First-principles data

r2SCAN+rVV10 gives orthorhombic CdCsPuTe₃ (Cmcm) an E_above_hull of 0.0 meV/atom, an E_coh of 3.41 eV per atom, a crystal density of 6.37 g/cc and a formation energy per atom including spin-orbit coupling of -1.167 eV per atom.